Simulation summary

compound, space group, functional, result
Rb3Ho2BiS6, C2/m, r2SCAN+rVV10, electron effective mass m_e* at 14° from the (001) normal 0.59 m0; electron effective mass along [010] 0.67 m0; conduction-band effective mass at 14° from the a axis 0.77 m0
Ca6N3HBr2, "P-3m1, trigonal", r2SCAN meta-GGA, electron mass m* in the basal (ab) plane 1.0 m0; electron m* (∥ c) 2.3 m0
neodymium nickel oxide (Nd2NiO4), "I4/mmm, tetragonal", r2SCAN+U, electron mass m* in the basal (ab) plane 0.44 m0; electron m* (∥ c) 0.57 m0
silver tellurite (Ag2TeO3), "P2_1/c, monoclinic", r2SCAN meta-GGA, effective electron mass at 2° to the [10−1] direction 0.77 m0; electron effective mass along [010] 0.84 m0; effective electron mass at 20° to the [101] direction 2.8 m0
InTi2(PO4)3, "R-3c, rhombohedral", r2SCAN+U, electron mass m* in the basal (ab) plane 10 m0; electron m* (∥ c) 8.3 m0
Sr3O2(PO4), Cmc21, r2SCAN meta-GGA, electron m* (∥ c) 1.3 m0
calcium hafnium oxide (Ca2Hf7O16), "R-3, rhombohedral", r2SCAN meta-GGA, electron mass m* in the basal (ab) plane 5.5 m0; electron m* (∥ c) 3.6 m0
K2Na2Sb2F10·3H2O, "Cmcm, orthorhombic", r2SCAN meta-GGA, electron effective mass along [010] 0.94 m0; electron mass parallel to the a-axis 1.5 m0; electron m* (∥ c) 2.4 m0
NH4Li(H2PO4)2, "P2_1/c, monoclinic", r2SCAN+rVV10, electron effective mass along [010] 0.51 m0; electron mass transverse to that direction 0.53 m0
Cr3Cl5F, "Cmmm, orthorhombic", r2SCAN+U+rVV10, electron m* (∥ c) 1.6 m0
barium silver neptunium bromide (BaAg2NpBr8), "P-1, triclinic", r2SCAN+rVV10, effective electron mass at 20° to the [1−1−1] direction 13 m0; effective electron mass at 18° to the [1−11] direction 16 m0; effective electron mass at 11° to the [110] direction 47 m0
Ac3ScP2N6, "P-3m1, trigonal", r2SCAN meta-GGA, electron mass m* in the basal (ab) plane 0.68 m0; electron m* (∥ c) 0.70 m0
TlSrUBr6, P-31c, r2SCAN+U, electron mass m* in the basal (ab) plane 2.4 m0; electron m* (∥ c) 3.3 m0
KZrPS5, "C2/m, monoclinic", r2SCAN+rVV10, electron effective mass along [010] 0.62 m0; conduction-band effective mass at 5° from the a axis 4.5 m0; electron effective mass m_e* at 5° from the (001) normal 14 m0
SrBi7Ti6O24, P1, r2SCAN meta-GGA, m_n* at 13° to the bc-plane normal 1.4 m0; conduction-band effective mass at 13° to the b direction 2.5 m0
BaPtTeO6, "P312, trigonal", r2SCAN meta-GGA, electron mass m* in the basal (ab) plane 1.4 m0; electron m* (∥ c) 8.7 m0